Computed values

We ran PET-MAD-S 1.6 (machine-learned potential) on orthorhombic Cu2GeSSe2 in No. 36 (sheared by +1.12% between the [100] and [010] axes) and found that its energy relative to the unstrained cell is 0.218 meV/atom and its shear stress is 0.308 GPa.
We ran PET-MAD-S 1.6+D3(BJ) (machine-learned potential) on LuTaO4 in Cmc21 (+3% uniaxial strain along [001], other dimensions held) and found that its energy relative to the unstrained cell is 8.420 meV/atom and its uniaxial stress, positive in tension is 6.954 GPa.
When rhombohedral CSi5 in No. 155 (under biaxial strain of -0.5% in the (0001) plane) is calculated with N12, the energy relative to the unstrained cell is 0.749 meV/atom and the mean in-plane stress, positive in tension is -1.438 GPa.
We ran r2SCAN meta-GGA on scheelite-type calcium tungsten oxide (under uniaxial strain of +3% in the [001] direction) and found that its energy relative to the unstrained cell is 3.560 meV/atom and its uniaxial stress, positive in tension is 3.116 GPa.
We ran PET-OMat-S (machine-learned potential) on hexagonal VSe (vanadium monoselenide) in No. 194 (under biaxial strain of +2% in the (0001) plane) (remark: not the ground state) and found that its energy relative to the unstrained cell is 6.067 meV/atom and its mean in-plane stress, positive in tension is 2.545 GPa.
When rhombohedral As6Ga4In3Sb in No. 160 (under biaxial strain of +2% in the (0001) plane) is calculated with DFT (PBEsol), the energy relative to the unstrained cell is 7.434 meV/atom and the mean in-plane stress, positive in tension is 2.304 GPa.
When W5Co in Cmmm (-2.25% uniaxial strain along [100], other dimensions held) is calculated with EAM (force field), the energy relative to the unstrained cell is 11.01 meV/atom and the uniaxial stress, positive in tension is -10.37 GPa.
When spinel silicon nitride (under uniaxial strain of -1.6% in the [110] direction) is calculated with PET-OMAD-S (machine-learned potential), the energy relative to the unstrained cell is 4.156 meV/atom and the uniaxial stress, positive in tension is -10.12 GPa.
When trigonal Al2MoTi3 in No. 164 (under uniaxial strain of -1.5% in the [0001] direction) is calculated with PET-OMAD-S (machine-learned potential), the energy relative to the unstrained cell is 2.427 meV/atom and the uniaxial stress, positive in tension is -3.310 GPa.
We ran MACE-MPA-0 (machine-learned potential) on wurtzite-derived Mg2N3P (under biaxial strain of +2.4% in the (100) plane, other dimensions fixed) and found that its energy relative to the unstrained cell is 12.82 meV/atom and its mean in-plane stress, positive in tension is 7.428 GPa.
When N-niobium(V) oxide (under biaxial strain of +1% in the (001) plane) is calculated with CHGNet 0.3.0 (machine-learned potential), the energy relative to the unstrained cell is 2.817 meV/atom and the mean in-plane stress, positive in tension is 3.042 GPa.
When Hg4Zn4SeSTe6 in P1 (+2.4% biaxial strain in the (001) plane) is calculated with DFT (PBEsol), the energy relative to the unstrained cell is 7.948 meV/atom and the mean in-plane stress, positive in tension is 1.838 GPa.
We ran MACE-MPA-0 (machine-learned potential) on cubic EuRh2 in No. 227 (under biaxial strain of -2.4% in the (001) plane) and found that its energy relative to the unstrained cell is 11.41 meV/atom and its mean in-plane stress, positive in tension is -4.259 GPa.
We ran r2SCAN meta-GGA on CuIn5 in P4/mmm (-4.5% biaxial strain in the (100) plane) (remark: doubtful) and found that its energy relative to the unstrained cell is 16.35 meV/atom.
When Sn3Ge4Si3 in Imm2 (+0.75% biaxial strain in the (001) plane) is calculated with r2SCAN meta-GGA, the energy relative to the unstrained cell is 0.967 meV/atom and the mean in-plane stress, positive in tension is 0.880 GPa.
We ran r2SCAN meta-GGA on rhombohedral NaO4U in No. 166 (under biaxial strain of +3.6% in the (0001) plane) (remark: doubtful: two programs disagree under PBEsol) and found that its energy relative to the unstrained cell is 28.02 meV/atom.